DFT results

Task: estimate the r2SCAN+rVV10 result for tetrakis(dimethylamido)hafnium adsorbed on β-Si3N4(0001) with Si-H and NH surface densities of 6.0 and 6.0 nm⁻² (1.50 nm² cell).
Answer: minimum Hf(molecule)–N(surface) distance 3.13 Å and Bader charge of the adsorbate 0.01 e

Q: What does r2SCAN+rVV10 give for (cyclopentadienyl)tris(dimethylamido)hafnium adsorbed on bare cubic TaN(100), distorted (1.54 nm² cell) (remark: a structure isn't fully relaxed; includes a rearrangement of the surface; the ideal slab's distortion is peculiar to this cell)?
A: The minimum Hf(molecule)–N(surface) distance is 2.05 Å, the minimum N(molecule)–Ta(surface) distance is 2.21 Å, the maximum relative elongation of the molecule's Hf–N bonds on adsorption is 18 % and the Bader charge of the adsorbate is -0.31 e.